Computed values

When an In atom (neighbours O at 2.12, 2.14, 2.21 and 2.31 Å; H at 1.80 Å; nearest metal In at 3.14 Å; 1.8 Å from the defect) at an O vacancy holding one H (charge -1; as H on metal; the missing O was bonded to 2 In and 2 Zn; nearest metals In at 2.0 Å, Zn at 2.0 Å, In at 2.5 Å, Zn at 2.8 Å and Ga at 3.6 Å) in amorphous InGaZnO4 is calculated with HSE06 on r²SCAN geometries (remark: such values missed their lab check, which had only other elements; a learned potential made the glass; it may ionize in a larger cell; metals trap two of the electrons, and in HSE06 such forms are almost never as stable as charge +1), the ¹¹⁵In C_Q is -315 MHz and the quadrupolar asymmetry is 0.81.